DFT results

- amorphous In-Ga oxide (In:Ga = 1:5), O atom (bonded to 1 In and 2 Ga; 3.34 Å from the defect) at interstitial H (charge -1; as a hydroxyl; nearest metals Ga at 2.6 Å, Ga at 2.6 Å, Ga at 2.8 Å, Ga at 2.8 Å and In at 3.0 Å): DFT-r2SCAN (remark: such values missed their lab check; a learned potential made the glass; the structure isn't a minimum in HSE06; metals trap two of the electrons, and in HSE06 such forms are almost never as stable as charge +1; includes a lasting rearrangement of the glass) quadrupole coupling C_Q of ¹⁷O 4.77 MHz, field-gradient asymmetry η 0.26
- non-crystalline In-Ga oxide of metal composition In:Ga = 2:1, O atom (bonded to 2 In and 1 Ga; 2.81 Å from the defect) at an O vacancy holding two H (charge 0; as two H on metals; the missing O was bonded to 2 In and 2 Ga; nearest metals In at 1.9 Å, Ga at 2.1 Å, In at 2.1 Å, Ga at 2.9 Å and Ga at 3.4 Å): HSE06 on r2SCAN geometries (remark: such values missed their lab check; a learned potential made the glass; includes a lasting rearrangement of the glass) quadrupole coupling C_Q of ¹⁷O 5.04 MHz
- reduced-density amorphous InGaZnO4 (ρ = 5.24 g cm⁻³), O atom (bonded to 1 Ga and 2 Zn; 2.75 Å from the defect) at an O vacancy with one H 2.4 Å away (charge -1; as H on metal; the missing O was bonded to 1 Ga and 2 Zn; the metals nearest to the vacant site are Zn at 1.5 Å, Ga at 1.6 Å, Zn at 1.6 Å, Zn at 3.5 Å and Ga at 3.6 Å): HSE06 on r2SCAN geometries (remark: such values missed their lab check; a learned potential made the glass; metals trap two of the electrons, and in HSE06 such forms are almost never as stable as charge +1) quadrupole coupling C_Q of ¹⁷O 5.25 MHz
- non-crystalline In-Zn oxide of metal composition In:Zn = 5:1, O atom (bonded to 4 In; 2.70 Å from the defect) at an O vacancy with one H 3.7 Å away (charge -1; as H on metal; the missing O was bonded to 3 In; the metals nearest to the vacant site are In at 1.9 Å, In at 2.0 Å, In at 2.4 Å, In at 2.7 Å and Zn at 4.0 Å): LAK on r2SCAN geometries (remark: such values missed their lab check; a learned potential made the glass; the structure isn't a minimum in HSE06; it may ionize in a larger cell; metals trap two of the electrons, and in HSE06 such forms are almost never as stable as charge +1) quadrupole coupling C_Q of ¹⁷O -2.55 MHz
- In-Ga-Zn oxide (amorphous, 3:2:1 metal atomic ratio), O atom (bonded to 4 In; 3.17 Å from the defect) at interstitial H (charge -1; as H on metal; nearest metals In at 1.8 Å, In at 2.2 Å, Ga at 3.0 Å, Zn at 3.6 Å and In at 3.7 Å): LAK on r2SCAN geometries (remark: such values missed their lab check; a learned potential made the glass; usually not the lowest form at this charge; includes a lasting rearrangement of the glass) quadrupole coupling C_Q of ¹⁷O -2.70 MHz
- In-Ga-Zn oxide (amorphous, 1:4:1 metal atomic ratio), O atom (bonded to 1 In, 1 Ga and 1 Zn at 1.90 to 2.10 Å), pristine, quenched model 8: r2SCAN with semicore states (remark: such values missed their lab check; a learned potential made the glass) quadrupole coupling C_Q of ¹⁷O 5.27 MHz
- In-Ga-Zn oxide (amorphous, 5:1:6 metal atomic ratio), O atom (bonded to 1 Ga and 2 Zn at 1.84 to 1.98 Å), pristine, quenched model 6: r2SCAN with semicore states (remark: such values missed their lab check; a learned potential made the glass) quadrupole coupling C_Q of ¹⁷O 5.15 MHz
- In-Ga-Zn oxide (amorphous, 1:1:4 metal atomic ratio), O atom (bonded to 2 In and 2 Zn; 2.76 Å from the defect) (the higher in coupling of 2 such) at an O vacancy holding two H (charge 0; as two H on metals; the missing O was bonded to 2 In and 2 Zn; nearest metals In at 2.0 Å, Zn at 2.1 Å, Zn at 2.2 Å, In at 2.9 Å and Ga at 3.1 Å): LAK on r2SCAN geometries (remark: such values missed their lab check; a learned potential made the glass; the sign means little, as η is near 1) quadrupole coupling C_Q of ¹⁷O -2.85 MHz
- non-crystalline Ga-Zn oxide of metal composition Ga:Zn = 5:1, O atom (bonded to 3 Ga at 1.89 to 1.94 Å) (the lower in coupling of 2 such), pristine, quenched model 6: LAK on r2SCAN geometries (remark: such values missed their lab check; a learned potential made the glass) quadrupole coupling C_Q of ¹⁷O 4.23 MHz
- In-Ga-Zn oxide (amorphous, 2:1:2 metal atomic ratio), O atom (bonded to 3 In; 2.63 Å from the defect) at an O vacancy with one H 2.1 Å away (charge -1; as H on metal; the missing O was bonded to 3 In and 1 Zn; the metals nearest to the vacant site are Zn at 1.7 Å, In at 1.7 Å, In at 2.1 Å, In at 2.6 Å and Zn at 3.6 Å): HSE06 on r2SCAN geometries (remark: such values missed their lab check; a learned potential made the glass; it may ionize in a larger cell; metals trap two of the electrons, and in HSE06 such forms are almost never as stable as charge +1) quadrupole coupling C_Q of ¹⁷O 3.73 MHz
- non-crystalline Ga-Zn oxide of metal composition Ga:Zn = 2:1, O atom (bonded to 1 Ga and 2 Zn; 2.95 Å from the defect) at an O vacancy (charge 0; the missing O was bonded to 2 Ga and 1 Zn; nearest metals Ga at 1.2 Å, Ga at 1.5 Å, Zn at 2.7 Å, Ga at 3.5 Å and Zn at 3.6 Å): HSE06 on r2SCAN geometries (remark: such values missed their lab check; a learned potential made the glass; includes a lasting rearrangement of the glass) quadrupole coupling C_Q of ¹⁷O 4.72 MHz
- amorphous In-Ga oxide (In:Ga = 3:1), O atom (bonded to 2 In and 2 Ga at 1.84 to 2.43 Å), defect-free, quenched sample 7: LAK on r2SCAN geometries (remark: such values missed their lab check; a learned potential made the glass) quadrupole coupling C_Q of ¹⁷O -3.67 MHz
- In-Ga-Zn oxide (amorphous, 2:3:1 metal atomic ratio), O atom (neighbours Zn at 1.93 Å (which has 4 O), In at 2.08 Å (4 O), In at 2.10 Å (5 O); 2.38 Å from the defect) at an O vacancy holding two H (charge 0; as two H on metals; the missing O was bonded to 2 In and 1 Ga; nearest metals Ga at 1.8 Å, In at 2.1 Å, In at 2.5 Å, Ga at 3.0 Å and Zn at 3.0 Å): LAK on r2SCAN geometries (remark: such values missed their lab check; a learned potential made the glass) quadrupole coupling C_Q of ¹⁷O 4.29 MHz, field-gradient asymmetry η 0.22
- non-crystalline In-Zn oxide of metal composition In:Zn = 1:2, O atom (bonded to 4 Zn at 1.92 to 2.04 Å), pristine, quenched model 7: LAK on r2SCAN geometries (remark: such values missed their lab check; a learned potential made the glass) quadrupole coupling C_Q of ¹⁷O -1.05 MHz
- In-Ga-Zn oxide (amorphous, 1:2:1 metal atomic ratio), O atom (bonded to 2 In, 1 Ga and 1 Zn; to 2 In and 1 Ga without the defect; 3.25 Å from the defect) at interstitial H (charge +1; as a hydroxyl; nearest metals Ga at 2.5 Å, Zn at 2.5 Å, Zn at 2.6 Å, In at 2.8 Å and Ga at 3.0 Å): HSE06 on r2SCAN geometries (remark: such values missed their lab check; a learned potential made the glass) quadrupole coupling C_Q of ¹⁷O 2.59 MHz
- amorphous In-Ga-Zn oxide (In:Ga:Zn = 3:1:1), O atom (bonded to 2 In and 1 Ga; 2.68 Å from the defect) at interstitial H (charge -1; as H on metal; nearest metals Zn at 1.6 Å, In at 2.0 Å, In at 2.7 Å, Ga at 3.1 Å and In at 3.4 Å): DFT-r2SCAN (remark: such values missed their lab check; a learned potential made the glass; usually not the lowest form at this charge) quadrupole coupling C_Q of ¹⁷O 3.14 MHz, field-gradient asymmetry η 0.70
- non-crystalline Ga-Zn oxide of metal composition Ga:Zn = 1:2, O atom (bonded to 1 Ga and 2 Zn; 2.83 Å from the defect) at an O vacancy with one H 2.1 Å away (charge +1; as H on metal; the missing O was bonded to 3 Ga; the metals nearest to the vacant site are Ga at 1.9 Å, Ga at 2.2 Å, Ga at 2.4 Å, Zn at 2.6 Å and Zn at 2.7 Å): HSE06 on r2SCAN geometries (remark: such values missed their lab check; a learned potential made the glass) quadrupole coupling C_Q of ¹⁷O 4.35 MHz
- In-Ga-Zn oxide (amorphous, 1:1:2 metal atomic ratio), O atom (bonded to 1 In, 1 Ga and 1 Zn; to 1 In, 1 Ga and 2 Zn without the defect; 1.81 Å from the defect) at interstitial H (charge -1; as a hydroxyl; nearest metals Zn at 2.5 Å, Zn at 2.5 Å, Zn at 2.7 Å, Ga at 2.8 Å and In at 3.1 Å): HSE06 on r2SCAN geometries (remark: such values missed their lab check; a learned potential made the glass; it may ionize in a larger cell; metals trap two of the electrons, and in HSE06 such forms are almost never as stable as charge +1; includes a lasting rearrangement of the glass) quadrupole coupling C_Q of ¹⁷O 3.93 MHz
- non-crystalline In-Ga oxide of metal composition In:Ga = 1:1, O atom (bonded to 2 In and 1 Ga; 3.61 Å from the defect) at interstitial H (charge +1; as a hydroxyl; nearest metals In at 2.5 Å, In at 2.6 Å, In at 2.7 Å, Ga at 2.8 Å and Ga at 2.8 Å): DFT-r2SCAN (remark: such values missed their lab check; a learned potential made the glass; includes a lasting rearrangement of the glass) quadrupole coupling C_Q of ¹⁷O 5.55 MHz, field-gradient asymmetry η 0.27
- non-crystalline In-Zn oxide of metal composition In:Zn = 2:1, O atom (bonded to 2 In and 2 Zn; 3.57 Å from the defect) at an O vacancy holding one H (charge -1; as H on metal; the missing O was bonded to 3 In; nearest metals In at 1.8 Å, In at 2.1 Å, In at 2.7 Å, In at 3.5 Å and In at 3.6 Å): HSE06 on r2SCAN geometries (remark: such values missed their lab check; a learned potential made the glass; it may ionize in a larger cell; metals trap two of the electrons, and in HSE06 such forms are almost never as stable as charge +1; the sign means little, as η is near 1) quadrupole coupling C_Q of ¹⁷O -3.63 MHz
- In-Ga-Zn oxide (amorphous, 4:1:1 metal atomic ratio), O atom (bonded to 3 In and 1 Zn at 2.02 to 2.39 Å), pristine, quenched model 6: r2SCAN with semicore states (remark: such values missed their lab check; a learned potential made the glass) quadrupole coupling C_Q of ¹⁷O -3.27 MHz
- In-Ga-Zn oxide (amorphous, 1:3:6 metal atomic ratio), O atom (bonded to 2 Ga and 1 Zn; 3.08 Å from the defect) (the lower in coupling of 2 such) at an O vacancy (charge +2; the missing O was bonded to 1 Ga and 3 Zn; nearest metals Ga at 2.0 Å, Zn at 2.1 Å, Zn at 2.7 Å, Zn at 2.8 Å and Ga at 3.4 Å): HSE06 on r2SCAN geometries (remark: such values missed their lab check; a learned potential made the glass) quadrupole coupling C_Q of ¹⁷O 5.60 MHz
- non-crystalline Ga-Zn oxide of metal composition Ga:Zn = 1:1, O atom (bonded to 2 Ga and 1 Zn; 3.23 Å from the defect) at an O vacancy (charge 0; the missing O was bonded to 2 Ga and 1 Zn; nearest metals Zn at 1.5 Å, Ga at 1.6 Å, Ga at 2.5 Å, Zn at 3.0 Å and Ga at 3.3 Å): DFT-r2SCAN (remark: such values missed their lab check; a learned potential made the glass) quadrupole coupling C_Q of ¹⁷O 5.90 MHz, field-gradient asymmetry η 0.23
- glassy Ga2O3, O atom (bonded to 3 Ga; 2.50 Å from the defect) at interstitial H (charge -1; as a hydroxyl; nearest metals Ga at 2.4 Å, Ga at 2.4 Å, Ga at 2.5 Å, Ga at 3.0 Å and Ga at 3.2 Å): HSE06 on r2SCAN geometries (remark: such values missed their lab check; a learned potential made the glass; metals trap two of the electrons) quadrupole coupling C_Q of ¹⁷O 4.18 MHz